Computed values

diamond (carbon), substitutional erbium, charge -1, no free-carrier scattering, 1e20 defects/cm³ by r²SCAN + T-matrix and Boltzmann transport (remark: this method missed its lab check on dopants that give free carriers) → thermal conductivity (lattice part, 200 K) 340 W m-1 K-1, thermal conductivity (lattice part, 400 K) 360 W m-1 K-1, thermal conductivity (lattice part, 600 K) 343 W m-1 K-1